low-density amorphous InGaZnO4 (5.53 g/cm³), O atom (bonded to 3 In and 1 Zn; 2.21 Å from the defect) at an O vacancy (charge +2; the missing O was bonded to 3 In and 1 Ga; nearest metals Ga at 2.1 Å, In at 2.4 Å, In at 2.4 Å, In at 2.6 Å and In at 3.1 Å) by r2SCAN (remark: such values missed their lab check; a learned potential made the glass) → ¹⁷O quadrupolar coupling constant C_Q -2.39 MHz, quadrupolar asymmetry parameter η_Q 0.17